Simulation summary

| Crystal | Space group | Case | Functional | Result |
|---|---|---|---|---|
| zircon-type HfSiO4 | - | Fe(Hf) defect, q = +1, S = 7/2, approximately C1 symmetry | HSE | net spin on all the Fe atoms 4.34 electrons; net spin on all the Hf atoms -0.01 electrons; net spin on all the O atoms 2.66 electrons; net spin on all the Si atoms 0.01 electrons |
| diamond-cubic Ge | Fd-3m | Fe on Ge's site, at the measured lattice, charge -2, spin 2, about D2d symmetry | HSE | net spin on all the Fe atoms 3.56 electrons; net spin on all the Ge atoms 0.43 electrons |
| beta-Ga2O3 | C2/m | Fe on Ga's site next to Li on Ga's site, charge -2, spin 5/2, on the Ga site with 6 O at a mean 2.00 Å and the Ga site with 6 O at a mean 2.00 Å, about C1 symmetry | PBEsol on HSE06 geometries | net spin on all the Fe atoms 4.02 electrons; net spin on all the Ga atoms 0.07 electrons; net spin on all the Li atoms 0.00 electrons; net spin on all the O atoms 0.91 electrons |